First-principles data

Crystal, Space group, Case, Theory, Remark, Result
polar Pca2₁ HfO2 with cation-site fractions of 3.12% Y and 3.12% V, -, "stress-free, one quasi-random Hf30YVO64 cell, uniform polarization reversal with the polar and spacer layers swapping roles", DFT (PBEsol), the same calculation in r2SCAN+rVV10 missed its lab check; another path to the same state is lower; real films switch at far lower fields, "intrinsic coercive field from the maximum slope of the switching path, forward 13.5 MV/cm; Ec,int from the path's maximum slope, backward direction 14.5 MV/cm"
A-La2O3, -, "F replacing O paired with N replacing O, charge -2, on the O site with 6 La at 2.73 Å and the O site with 4 La at 2.37 to 2.45 Å", r2SCAN meta-GGA, "such values missed their lab check, which had only other elements", "La 3d XPS binding energy shift from the pristine host (initial-state approximation, one atom 3.9 Å away from the defect center) -0.15 eV; La 3d XPS binding energy shift from the pristine host (initial-state approximation, one atom 4.0 Å away from the defect center) -0.11 eV; La 3d XPS binding energy shift from the pristine host (initial-state approximation, one atom 4.7 Å away from the defect center) -0.35 eV; La 3d XPS binding energy shift from the pristine host (initial-state approximation, one atom 5.3 Å away from the defect center) -0.31 eV; La 3d XPS binding energy shift from the pristine host (initial-state approximation, one atom 5.5 Å away from the defect center) -0.31 eV; La 3d XPS binding energy shift from the pristine host (initial-state approximation, one atom 6.2 Å away from the defect center) -0.41 eV"
N1 V1, #187, "Zn diffusion via vacancies, on N's site, paired with a vacancy of N", r2SCAN meta-GGA, not checked against measurements; an upper bound; a structure wasn't relaxed in its final electronic state; activation energies built on it missed their lab check, migration energy in the (001) plane 3.00 eV; upper bound on the migration barrier for three-dimensional diffusion 4.18 eV; energy of the highest solute–vacancy exchange transition state above the lowest-energy solute–vacancy pair 0.27 eV
"Si+Ce co-substituted Hf0.5Zr0.5O2 with the tetragonal P42/nmc structure (cation-site fractions: 6.25% Si, 6.25% Ce)", -, "stress-free, one quasi-random Hf14Zr14Si2Ce2O64 cell", HSE06 hybrid DFT, "not checked against measurements; the tetragonal cell is distorted, and is tetragonal only on average", shortest axis of the pseudocubic unit cell 5.061 Å; intermediate edge length of the pseudocubic cell 5.085 Å; maximum pseudocubic lattice parameter 5.268 Å